Calculated properties

- isolated neutral Y–Ir atom pair, lowest state found, V(r)/(Z_1Z_2e²/4πε_0r): scalar-relativistic r2SCAN (remark: not checked against measurements) screening function χ at an internuclear separation of 0.35 Å 0.0820, screening function χ at an internuclear separation of 0.4 Å 0.0645, screening function χ at an internuclear separation of 0.45 Å 0.0509, screening function χ at an internuclear separation of 0.5 Å 0.0400, screening function χ at an internuclear separation of 0.6 Å 0.0256, screening function χ at an internuclear separation of 0.7 Å 0.0172
- Si(100)-(2×1), with one H on each dimer atom, GeCl4 adsorbed, 1.18 nm² cell: optB88-vdW//r2SCAN+rVV10 (remark: not checked against measurements) molecular adsorption energy, E(surface + molecule) − E(surface) − E(molecule) -0.45 eV
- the gas-phase dissociative ionization e⁻ + HfH(NMe2) → Hf(NMe2) + H⁺ + 2 e⁻: CCSD(T)//ωB97X-D3(BJ) (remark: not checked against measurements; the spin-orbit correction may lower a closed shell slightly too much) 0 K thermochemical limit for the reaction 16.55 eV
- amorphous SiO2 with 4.1 OH per nm², (2,4-dimethylpentadienyl)(ethylcyclopentadienyl)ruthenium adsorbed on a full inhibitor layer of butylphosphonic acid (bound by BuPO3H2 + OH* → PC4H10O3* + H2O; 3.4 per nm²), less one molecule per cell,, 1.45 nm² cell: transition-state theory on optB88-vdW//r2SCAN+rVV10 (remark: not checked against measurements; one patch of a glass that a learned potential made; the slab has a lower form; with estimated vibrations) activation energy of non-dissociative desorption at 250 °C (Arrhenius) 1.20 eV, common logarithm of k<sub>des</sub> in s⁻¹ for the molecularly adsorbed species leaving intact at 150 °C 4.6, common logarithm of k<sub>des</sub> in s⁻¹ for the molecularly adsorbed species leaving intact at 250 °C 7.3, common logarithm of k<sub>des</sub> in s⁻¹ for the molecularly adsorbed species leaving intact at 350 °C 9.2
- melt-quenched amorphous InGaZnO<sub>4</sub> (quench rate 270 K/ps), O atom (bonded to 1 In and 2 Ga; 2.77 Å from the defect) at an O vacancy holding one H (charge -1; as H on metal; the missing O was bonded to 1 In, 1 Ga and 2 Zn; nearest metals Zn at 1.8 Å, In at 2.0 Å, Ga at 2.2 Å, Zn at 2.3 Å and In at 3.4 Å): r2SCAN meta-GGA (remark: not checked against measurements; a learned potential made the glass; it may ionize in a larger cell; metals trap two of the electrons, and in HSE06 such forms are almost never as stable as charge +1; includes a lasting rearrangement of the glass; without the cell's charged background, about 0.2 eV higher per unit of positive charge; with the core hole its sign may differ) ΔE<sub>B</sub>(O 1s, initial state) with respect to the pristine-film O average -0.24 eV, initial-state O 1s core-level binding energy shift relative to the same atom in the defect-free structure -0.65 eV
- α-Al2O3 (R-3c), S on O's site, neutral, 1e20 defects/cm³: r2SCAN + T-matrix and Boltzmann transport (remark: this method missed its lab check) mean inverse phonon lifetime at 2 THz from defect-induced force-constant changes alone 0.27 ns⁻¹, mean inverse phonon lifetime at 3 THz from defect-induced force-constant changes alone 1.5 ns⁻¹, mean inverse phonon lifetime at 4 THz from defect-induced force-constant changes alone 5.7 ns⁻¹, mean inverse phonon lifetime at 6 THz from defect-induced force-constant changes alone 85 ns⁻¹, mean inverse phonon lifetime at 8 THz from defect-induced force-constant changes alone 130 ns⁻¹, mean inverse phonon lifetime at 12 THz from defect-induced force-constant changes alone 160 ns⁻¹
- InAs, As-site O (O<sub>As</sub>), charge state +1: HSE06 hybrid DFT distance between O and its 3 nearest In neighbours 2.22 Å, spring constant along the O–In axis for each of the 3 nearest In atoms 4.1 eV/Å², d(O–In) for the 4th nearest In atom 3.69 Å, O–In stretching force constant for the 4th nearest In atom -0.6 eV/Å²
- aqueous conversion of [VO2(H2PO4)(H2O)3] (distorted octahedral, singlet, ligand bound by 1 phosphoryl O, protonated at phosphoryl O ×2) to [VO2(H2PO4)(H2O)2] (trigonal bipyramidal, singlet, ligand bound by 1 phosphoryl O, protonated at phosphoryl O ×2), balanced by liquid water; ligand, in any protonation state: phosphate: PBE0-D3(BJ)/SMD//B3LYP-D4 with no outer waters (remark: not checked against measurements) standard Gibbs energy change (ΔG°, 25 °C) -15.6 kJ mol⁻¹
- HI on bare CoSi<sub>2</sub>(111) terminated by a Si-Co-Si trilayer, undissociated, 0.91 molecules/nm²: RPBE (remark: not checked against measurements; at best metastable, as a reacted form is lower in r2SCAN+rVV10) adsorption energy E<sub>ads</sub> (negative = exothermic) 0.16 eV
- clean Ru(0001) surface, reaction Hf(NMe2)4 → C8H23HfN4* + H* (by C-H scission; Hf(NMe2)4 = tetrakis(dimethylamido)hafnium) at a full inhibitor layer of thiophene (bound by thiophene → C4H4S*; 2.5 per nm²), at a gas pressure of 10 Pa, in a 1.57 nm² simulation cell: transition-state theory on r2SCAN+rVV10 (remark: not checked against measurements; assumes that the H is carried off; with estimated vibrations) common logarithm of the net per-site reaction rate in s⁻¹ at 150 °C, competition from other reactions ignored 1.4, common logarithm of the net per-site reaction rate in s⁻¹ at 250 °C, competition from other reactions ignored -0.2, common logarithm of the net per-site reaction rate in s⁻¹ at 350 °C, competition from other reactions ignored -1.2
- Cu (No. 225), substitutional-interstitial Ag-O pair (Ag on the Cu site), cell with 108 lattice sites, defect–defect distance 2.26 Å, 4 bridging host atoms, O 5-fold coordinated to Cu: RPBE on rescaled r2SCAN geometries (remark: not checked against measurements) binding energy of the complex (positive if association is favoured) -0.203 eV
- zinc-blende GaP (F-43m), O on P's site: G0W0 from r2SCAN + r2SCAN relaxation energies (remark: not converged with the cell's size; not checked against measurements) (1+/0) charge transition level above the VBM 1.48 eV, (0/1−) charge transition level above the VBM 1.82 eV [measured: GaP (F-43m): defect level above the valence band = 1.452 eV (for O, deep donor, 0/+ transition, O on P site)]